Computed values

| Crystal | Space group | System | Functional | Remark | Result | experimental value |
|---|---|---|---|---|---|---|
| HfNbSiO6 | Imm2 | - | MACE-MPA-0 (machine-learned potential) | - | cell volume per atom 9.8 Å3/atom | - |
| tetragonal LiTaO3 | P4/mbm, No. 127 | - | r2SCAN meta-GGA | - | total-energy difference E − E_R3c 109.0 meV per atom | - |
| B1 RbBr | - | -1% equibiaxial strain in (001) | DFT (PBE) | - | effective mass of electrons 0.37 m₀ | - |
| hexagonal Y2O3 | P-3m1, No. 164 | - | DFT-LDA | doubtful: it includes the strain energy of another functional's geometry | heat of formation -3.94 eV/atom | Y2O3 (C-type, Ia-3): formation enthalpy = -1905 kJ/mol |
| trigonal HfTaNbC3 | P-3m1, No. 164 | ordered, space group P-3m1, 33% unlike pairs | PET-OMat-S (machine-learned potential) | - | cell volume per atom 11.7 Å3/atom | - |
| tetragonal NaZnAs | P4/nmm, No. 129 | in the NaZnSb lattice | DFT (PBEsol) | - | softest optical mode frequency at q = 0 (negative if unstable) 50.50 cm-1 | - |
| tetragonal CuAl5 | P4/mmm, No. 123 | - | DFT-LDA | - | average DOS within approximately ±0.2 eV of the Fermi level 0.373 states/eV per atom | - |
| trigonal Rh3Co7 | P3m1, No. 156 | under biaxial strain of +2% in the (0001) plane, other dimensions fixed | DFT (PBEsol) | doubtful | energy difference ΔE with respect to the unstrained lattice 16.30 meV per atom | - |
| rhombohedral ordered Al0.5In1.5O3 | R3, No. 146 | -2% equibiaxial strain in (10-10) | DFT (PBE) | - | c-axis length 13.98 Å; density ρ 6.639 g cm⁻³; mean nearest-neighbour (NN) spacing 1.995 Å; minimum distance from In to its nearest neighbors 2.102 Å; d_max from In to its first coordination shell 2.326 Å; out-of-plane strain normal to (10-10) 1.702 % | - |
| trigonal RuCuCo | P3m1, No. 156 | - | DFT (PBE) | - | net magnetic moment μ 0.00 μB/atom | - |
| trigonal Sn6O | P-31c, No. 163 | - | DFT (PBEsol) | - | cell volume per atom 23.0 Å3/atom | - |
| rhombohedral AlRhCo2 | R-3m, No. 166 | in the IrRhCo2 lattice | DFT (PBEsol) | - | mean nearest-neighbour (NN) spacing 2.548 Å; Al-site bond length averaged over the 12 nearest neighbours 2.574 Å | - |